Compound  Case  Theory  Remark  Result
the reaction Ru(CH2CHCH2)2(cod)* → Ru(CH2CHCH2)(CH2CHCH)(cod)* + H* on Ru(0001)  cod: 1,5-cyclooctadiene  harmonic transition-state theory on rev-vdW-DF2  this method missed its lab check on barriers; it probably has a faster way to split  log10 of the forward rate constant in s⁻¹ at 200 °C 11.8; log10 of the forward rate constant in s⁻¹ at 300 °C 12.0; log10 of the forward rate constant in s⁻¹ at 400 °C 12.2; log10 of the reverse rate constant in s⁻¹ at 300 °C, per site at unit coverages -12.9; log10 of the reaction probability per gas-surface collision at 300 °C 0.0
elementary step MoCl4* + Zn* ⟶ MoCl3* + ZnCl* on Zn-precovered Mo(110) at 14.3 Zn per nm²  1.12 nm² cell  harmonic transition-state theory on r2SCAN+rVV10//rev-vdW-DF2  the same calculation in rev-vdW-DF2 missed its lab check on clean surfaces' barriers; may be too fast, as any rise to the separated fragments isn't counted  200 °C forward rate constant per site at unit coverages, log10(k/s⁻¹) 4.9; 300 °C forward rate constant per site at unit coverages, log10(k/s⁻¹) 6.3; 400 °C forward rate constant per site at unit coverages, log10(k/s⁻¹) 7.4
formation of adsorbed 1,3-cyclohexadiene and H* from cyclo[CH2CH2CH2CHCHCH]* on Rh(211)  chd: 1,3-cyclohexadiene  harmonic transition-state theory on r2SCAN+rVV10//rev-vdW-DF2  the same calculation in rev-vdW-DF2 missed its lab check on barriers; the slab's lower magnetic state isn't used  log10 of the forward rate constant in s⁻¹ at 200 °C 11.1; log10 of the forward rate constant in s⁻¹ at 300 °C 11.4; log10 of the forward rate constant in s⁻¹ at 400 °C 11.6; log10 of the reverse rate constant in s⁻¹ at 300 °C, per site at unit coverages 6.7